With harmonic transition-state theory on r2SCAN+rVV10//rev-vdW-DF2, we obtain for Al(N(CH$_{3}$)$_{2}$)3I* → Al(N(CH$_{3}$)$_{2}$)3* + I* on the Al-terminated θ-CuAl$_{2}$(001) surface (remark: the same calculation in rev-vdW-DF2 missed its lab check on barriers) a log10 of the forward rate constant in s⁻¹ (200 °C) of 3.8, a log10 of the forward rate constant in s⁻¹ (300 °C) of 5.5, a log10 of the forward rate constant in s⁻¹ (400 °C) of 6.7 and a log10 of the backward rate constant in s⁻¹ (300 °C, per site at unit coverages) of 3.7.
With r2SCAN+rVV10, we obtain for the reaction CH3* + H* → CH4(g) (recombinative desorption) at two neighbouring top atoms (Ge-CH3 and Ge-H) on hydrogen-passivated silicon (111) surface outside the reaction site (1.15 nm² simulation cell) (remark: a state with two lone dangling bonds may have a lower, spin-polarized form) a zero-point correction to the reaction energy (to the separated products) of 0.01 eV.